crystal  case  functional  remark  result
dissociation of AuS⁺ into Au and S⁺ in the gas phase  -  ωB97M-V//ωB97X-D3(BJ)  not checked against measurements; includes a large, rough spin-orbit shift  energy of dissociation at 0 K 4.15 eV
N_O in amorphous In-Ga-Zn-O (In:Ga:Zn = 2:1:2)  O site with d(O–Ga) = 1.90 Å and d(O–Zn) = 2.05, 2.05, 2.05 Å in the defect-free cell  HSE06 (relaxed in HSE06)  a learned potential made the glass; not checked against measurements, and a related check on crystals missed; one site in one model  (+/0) defect level below the bottom of the conduction band -0.39 eV; (0/−) defect level below the bottom of the conduction band 0.63 eV; (+/−) defect level above the top of the valence band 2.18 eV; (+/0) defect level above the top of the valence band 2.69 eV; (0/−) defect level above the top of the valence band 1.66 eV
SiO2(101) (α-cristobalite, 4.9 OCH3/nm²)  band of the antisymmetric C-H stretch of CH3 bonded to O (16 modes per cell), cell area 1.6 nm²  rev-vdW-DF2  not checked against measurements  IR band intensity per simulation cell (electric field along the surface normal) 78 km/mol
gas-phase reaction Al(CH3)Cl2 → AlCl2 + CH3  -  a collision-limit estimate on ωB97M(2)//PBE0-D3(BJ) with Lindemann falloff  not checked against measurements  upper-limit log10 k (k in s⁻¹) at 300 °C with 100 Pa of N2 as bath gas -14.5